Calculated properties

Calculations on a surface Hf atom (bonded to 6 O, and to N of the adsorbate; 0.9 Å below the adsorbate-free surface's top heavy atom) beside the adsorbed product of the step O-H* + O-Hf(C5H5)(NMe2)2* → (O)2Hf(C5H5)(NMe2)* + HNMe2 (earlier: HfCp(NMe2)3 binds at O-H and loses NMe2 as HNMe2) on hydroxylated monoclinic HfO$_2$(001) surface (7.6 bridging OH/nm²) (coverage 0.95 × 10¹⁴ cm⁻²) with r²SCAN+rVV10 (remark: the product may have lower forms) yield a Hf-O bond length (min) of 2.00 Å, a distance from Hf to its farthest bonded O neighbor of 2.41 Å and an interatomic distance of the Hf-N bond (substrate to adsorbate) of 2.37 Å.